| Formula | System | Theory | Remark | Result |
|---|---|---|---|---|
| molybdenum disilicide (MoSi2) | [1-11]-oriented step edge on the (110) face, C11b structure, unreconstructed, one layer high, from the vicinal (2 1 -1) surface with terraces 5.9 Å wide, second lowest-energy edge termination in PBEsol at midway chemical potentials, whose least coordinated atom is Si with 5 neighbours, with 1 more Si atom per period than the crystal and its terraces would have, for the Si atom with 5 neighbours within 3.13 Å | GGA-PBEsol | - | outward displacement from the bulk position normal to the vicinal surface 0.10 Å; average bond length change relative to bulk 1.0 % |
| the aqueous cleavage of the Si-N bond of Si(OH)3-NHBH2 (a cluster model of SiBN) by HF | 3 further explicit waters, etchant at 1 mol/L, associative path | ωB97M-V/SMD//B3LYP-D4 | this method missed its lab check; ωB97M-V's Si-N barriers are far below those from measured etch rates | gas-phase electronic energy component of the Gibbs free energy of activation at 25 °C 3.5 kJ/mol; continuum solvation contribution to the Gibbs energy of activation at 25 °C 7.2 kJ/mol; ZPE correction to the activation free energy at 25 °C 8.6 kJ/mol; thermal correction to ΔH‡ at 25 °C (ZPE not included) -3.8 kJ/mol; −TΔS‡ at 25 °C 57.9 kJ/mol |
| gaseous Pt(PF3)2⁺ | doublet, cation of: bis(trifluorophosphine)platinum | ωB97X-D3(BJ) | - | centre-to-ligand Pt–P distance 2.292 Å; θ(P–Pt–P) 180 deg |
| gallium nitride (GaN) | complex of a hydrogen interstitial and a germanium dopant on a gallium site, charge state 0, Cs symmetry | RPBE at r2SCAN's lattice | - | d(H–Ge) at the defect 1.672 Å |
| pseudomorphic Ta overlayer on Au(110) | 2 atomic layers thick | r2SCAN+rVV10 | - | WF 3.96 eV; minimum interatomic distance between the first monolayer and substrate Au 2.90 Å; net Bader charge per atom of the first layer 0.67 e; top-layer spin magnetic moment per atom (Hirshfeld, absolute value) 0.36 Bohr magnetons; d-band center of the top layer relative to the Fermi level 0.89 eV |
| β-Si3N4(0001) covered with OH (6.0 nm⁻²) and NH (6.0 nm⁻²) | recoil ejection of OH from the surface, kick along the outward normal to the group OH as a whole, which has 1 O-Si bond to the surface and whose O is outermost, 1.50 nm² cell at 0 K, one trajectory after a recoil of 7.048 eV | r2SCAN molecular dynamics | - | force on the OH group directed back towards the surface at 6.14 fs 4.11 eV/Å; force on the OH group directed back towards the surface at 12.84 fs 3.68 eV/Å; force on the OH group directed back towards the surface at 22.07 fs 2.80 eV/Å; force on the OH group directed back towards the surface at 35.57 fs 1.14 eV/Å; force on the OH group directed back towards the surface at 52.07 fs 0.45 eV/Å |
| the gas-phase dissociative electron attachment e⁻ + AuCl(CO) → Au(CO) + Cl⁻ | - | ωB97M-V//ωB97X-D3(BJ) | not checked against measurements | thermochemical threshold at 0 K 1.08 eV |
| CF2 adsorbate on the clean (111) surface of copper | molecular adsorption, coverage 1.14 nm⁻² | r2SCAN+rVV10 | - | shortest adsorbate–surface C–Cu distance 1.99 Å; largest C-F bond length change, adsorbed minus free molecule 0.038 Å |
| α-cristobalite SiO2(101) with 4.9 single silanols per nm² | surface O atom (bonded to Si, and to In of the adsorbate; 0.5 Å below the adsorbate-free surface's top heavy atom) beside the adsorbed product of the step In-O-H* + Hf(NMe2)4 → In-O-Hf(NMe2)3* + HNMe2 (earlier: InMe3 binds at O-H and loses Me as CH4, then H2O replaces the grafted group's Me with OH, releasing CH4 (twice)), coverage 0.61 per nm² | PBEsol ΔSCF on r2SCAN+rVV10 geometries | its lab check passed, but had no case like this; the product may have lower forms | binding energy Eb of the oxygen 1s level with respect to the vacuum level of the surface without adsorbates (calibrated to one measured line) 536.38 eV; ΔBE(O 1s) vs. the substrate peak -1.57 eV |
| thermal ALD of Ir on Ir(111) from Ir(CH2CHCHCH2)Cp, then O2, then NH3 | doses: 10 Pa for 2 s then 100 Pa for 10 s then 100 Pa for 10 s, with 5 s purges | a mean-field microkinetic model on r2SCAN+rVV10//rev-vdW-DF2 (worse than guessing on published processes) | this model missed its lab check; the model has no sink for the precursor's carbon, so any that stays limits growth; no growth of Ir, with solid C favoured; that may be false, as this functional puts deposition too far uphill | net Ir growth per cycle at 100 °C 0.00 atoms/nm²; net Ir growth per cycle at 200 °C 0.00 atoms/nm² |
| monoclinic (P21/c) ZrO2 with Gd on 6.25% of the cation sites and F on 3.12% of the anion sites | stress-free, one quasi-random Zr30Gd2O62F2 cell | GGA-PBEsol | not checked against measurements | ⟨ε∞⟩ 5.18 |
| hydrogenated amorphous silicon (a-Si:H) containing 10% hydrogen (H12Si108 supercell) | reaction Si-H + H2 → Si-H + H2 of one molecule with one Si-H bond, mean from a sample of 3 typical bonds | r2SCAN+rVV10 | this method missed its lab check on reaction energies; a learned potential made the glass; some cells of the glass have a lower form; an exchange, so it measures only a rearrangement of the glass | E(reacted glass) + E(gas-phase by-product) − E(pristine glass) − E(gas-phase reactant) 0.00 eV |